We ran revTPSS on Mo1 O6 Re1 in #123 (remark: doubtful: it includes the strain energy of another functional's geometry) and found that its ΔHf is -1.59 eV per atom.
When Sc6AlSn in P4/mmm is calculated with r2SCAN, the atomic volume is 22.3 A^3/atom.